Computed values

| Crystal | System | Functional | Remark | Result |
|---|---|---|---|---|
| a-Si3N4 with 4.3 NH2 sites and 4.3 NH sites per nm² of surface | surface N atom (bonded to H and 2 Si, and to Al of the adsorbate; donating an H bond to N; 1.0 Å below the adsorbate-free surface's top heavy atom) beside intact adsorbed AlCl3, coverage 0.86 per nm² | r2SCAN on r2SCAN+rVV10 geometries | one small patch, and a learned potential made the glass; the surface is metastable, as it has a lower form | Bader charge of N (ground state) -2.06 e; Bader charge of N (with the core hole, counting its charge) -1.66 e |
| α-cristobalite SiO2(101) with 4.9 single silanols per nm² | N atom (in Br2H2HfN; bonded to 2 H and Hf; accepting an H bond from O) of the adsorbed product of the step O-HfBr3* + NH3 → O-HfBr2(NH2)* + HBr (earlier: HfBr4 binds at O-H and loses Br as HBr), coverage 0.61 per nm² | r2SCAN on r2SCAN+rVV10 geometries | the product may have lower forms | Bader charge of N (ground state) -1.41 e; Bader charge of N (with the core hole, counting its charge) -1.30 e; adsorbate's gain of Bader electrons with the core hole (which overstates the charge transfer) 0.16 |